When tetragonal ordered Mg0.2Zn0.8S (#119) is calculated with r2SCAN meta-GGA, the lowest ω_opt(Γ) (< 0 if imaginary) is 64.03 1/cm, the κ_l,avg (300 K) is 17.45 W/mK, the κ_lat ⊥ c at room temperature is 19.70 W/mK and the directionally averaged lattice thermal conductivity at room temperature without isotope scattering is 18.28 W/mK.
We ran HSEsol on hexagonal AsBeK (#187) and found that its lowest ω_opt(Γ) (< 0 if imaginary) is 109.7 1/cm.
We ran HSE06 hybrid DFT on triclinic SSe4Sn2Te3Ti2 (#1) (under +3.6% shear between [010] and [001]) and found that its lowest ω_opt(Γ) (< 0 if imaginary) is 29.63 1/cm.
When monoclinic HfHgLaSb3 (#11) is calculated with DFT (PBEsol), the lowest ω_opt(Γ) (< 0 if imaginary) is 39.14 1/cm.
We ran r2SCAN meta-GGA on rhombohedral Cd3MgO8Pb2 (#166) and found that its lowest ω_opt(Γ) (< 0 if imaginary) is 70.01 1/cm.
We ran DFT (PBEsol) on monoclinic Ge6S2SeTe3 (#12) and found that its lowest ω_opt(Γ) (< 0 if imaginary) is -98.49 1/cm.
When monoclinic BiKO2 (#15) is calculated with DFT (PBEsol), the lowest ω_opt(Γ) (< 0 if imaginary) is 64.18 1/cm, the mean clamped-ion dielectric constant is 4.391 and the long-wavelength index of refraction (isotropic average) is 2.095.
We ran PET-OMat-S (machine-learned potential) on C40 titanium disilicide and found that its lowest ω_opt(Γ) (< 0 if imaginary) is 118.4 1/cm.
We ran HSE06 hybrid DFT on tetragonal PbYZr (#129) and found that its lowest ω_opt(Γ) (< 0 if imaginary) is 64.85 1/cm.
When rhombohedral AlGa3InSb5 (#160) ((0001) biaxial strain, ε = -2%) is calculated with PET-OMat-S (machine-learned potential), the lowest ω_opt(Γ) (< 0 if imaginary) is 28.64 1/cm.
We ran HSE06 hybrid DFT on tetragonal AgCa3In2 (#123) and found that its lowest ω_opt(Γ) (< 0 if imaginary) is 57.36 1/cm.
We ran PET-OMat-S (machine-learned potential) on orthorhombic Cd4HgS4Te (#44) ((001) biaxial strain, ε = -2%) and found that its lowest ω_opt(Γ) (< 0 if imaginary) is 26.35 1/cm.
When o-hafnium oxide (#29) (under +2.4% shear between [100] and [010]) is calculated with r2SCAN meta-GGA, the lowest ω_opt(Γ) (< 0 if imaginary) is 120.1 1/cm, the mean clamped-ion dielectric constant is 4.701 and the long-wavelength index of refraction (isotropic average) is 2.168. Experiment gives unstrained HfO2 (phase not stated) an electronic permittivity of 4 (refractive index squared) and a refractive index of 1.95 (infrared).
When tetragonal CuS2Sc (#113) is calculated with HSE06 hybrid DFT, the lowest ω_opt(Γ) (< 0 if imaginary) is 78.70 1/cm.
When tetragonal AlGaGe2Ta8 (#89) ((001) biaxial strain, ε = -2.4%) is calculated with PET-OMAD-S (machine-learned potential), the lowest ω_opt(Γ) (< 0 if imaginary) is 86.61 1/cm.
We ran DFT (PBEsol) on stannite Cu2CdSnSe4 (I-42m) and found that its lowest ω_opt(Γ) (< 0 if imaginary) is 45.43 1/cm.
When CsMg4PAs2 (P4/mmm) (at 4.5 GPa) is calculated with HISS, the lowest ω_opt(Γ) (< 0 if imaginary) is 66.23 1/cm.
When tetragonal AlK2Te4Tl (#121) is calculated with WC, the lowest ω_opt(Γ) (< 0 if imaginary) is 39.48 1/cm.
When monoclinic Pb2SSeSn2Te2 (#6) is calculated with DFT-LDA, the lowest ω_opt(Γ) (< 0 if imaginary) is 22.75 1/cm.
When orthorhombic Cd3MgS3Te (#31) is calculated with r2SCAN+D4, the lowest ω_opt(Γ) (< 0 if imaginary) is 34.79 1/cm, the mean clamped-ion dielectric constant is 5.403 and the long-wavelength index of refraction (isotropic average) is 2.325.
We ran GFN1-xTB (tight binding) on Ga3Al2As4Sb (Imm2) and found that its lowest ω_opt(Γ) (< 0 if imaginary) is 10.86 1/cm.
We ran DFT (PBEsol) on tetragonal As2CoLaRu (#119) and found that its lowest ω_opt(Γ) (< 0 if imaginary) is 101.7 1/cm, its phonon-limited basal-plane resistivity at room temperature is 80.46 micro-ohm cm, its ρ_ph(300 K) along c is 34.97 micro-ohm cm, its electron-phonon mass enhancement parameter λ is 0.578 and its electronic mean free path ℓ at room temperature is 3.915 nm.
When In2GaN2As (P3m1) is calculated with PET-OMat-S (machine-learned potential), the lowest ω_opt(Γ) (< 0 if imaginary) is 25.02 1/cm.
We ran HSE06 hybrid DFT on full-Heusler Co2GaMn ((111) biaxial strain, ε = +2%) (remark: doubtful) and found that its lowest ω_opt(Γ) (< 0 if imaginary) is 160.6 1/cm.
When hcp Hf (P63/mmc) is calculated with PET-MAD-S 1.6 (machine-learned potential), the lowest ω_opt(Γ) (< 0 if imaginary) is 81.45 1/cm.
When orthorhombic ordered AlAs0.6Sb0.4 (#44) ((001) biaxial strain, ε = +3%) is calculated with DFT (PBEsol), the lowest ω_opt(Γ) (< 0 if imaginary) is 58.16 1/cm, the κ_l,avg (300 K) is 24.48 W/mK and the directionally averaged lattice thermal conductivity at room temperature without isotope scattering is 24.75 W/mK.
We ran PET-OMat-S (machine-learned potential) on tetragonal Ge3Nb2 (#139) and found that its lowest ω_opt(Γ) (< 0 if imaginary) is 97.37 1/cm.
When monoclinic GeSSc4Se2 (#10) is calculated with MACE-MPA-0 (machine-learned potential), the lowest ω_opt(Γ) (< 0 if imaginary) is 94.39 1/cm.
We ran PET-MAD-S 1.6 (machine-learned potential) on tetragonal LaMgY (#107) and found that its lowest ω_opt(Γ) (< 0 if imaginary) is 46.87 1/cm.
When hexagonal Cu2Ni3Y (#191) is calculated with SevenNet-l3i5 (machine-learned potential), the lowest ω_opt(Γ) (< 0 if imaginary) is 60.64 1/cm.
When hexagonal MnPbSc (#194) is calculated with HISS (remark: doubtful), the lowest ω_opt(Γ) (< 0 if imaginary) is 49.10 1/cm.
We ran r2SCAN meta-GGA on orthorhombic Au2Si5Sr2Zn (#38) (-0.5% [100] uniaxial strain) and found that its lowest ω_opt(Γ) (< 0 if imaginary) is 69.50 1/cm.